Calculated properties

- Rb2In6As4Se in Fmm2, orthorhombic, temperature: 600, bands: hse06, carriers: holes, doping: 19: AMSET without the carriers' screening of phonons (r2SCAN's bands fitted to HSE06's, with spin-orbit coupling) AMSET-calculated hole mobility μh at 600 K 6 cm² V⁻¹ s⁻¹, AMSET hole mobility along the second-best axis at 600 K 6 cm² V⁻¹ s⁻¹, polar optical phonon (POP) fraction of intrinsic hole scattering at 600 K 98 %, intrinsic hole–polar-phonon scattering rate at 600 K 184.0 per ps, AMSET-calculated mobility at 600 K for a hole concentration of 10¹⁹ cm⁻³ 6 cm² V⁻¹ s⁻¹, AMSET-predicted p-type electrical conductivity at a carrier density of 10¹⁹ cm⁻³ and T = 600 K 9 S/cm
- lead selenide (Pb2Se5) in P21212, orthorhombic: r2SCAN+rVV10 net spin moment 0.00 μB per atom
- cesium thallium arsenide (Cs2TlAs7) in P212121, orthorhombic: HSE06 calculated bandgap energy 1.24 eV
- Li2Mg2SiTe in R-3m: HSE06 calculated direct gap Eg^dir 1.90 eV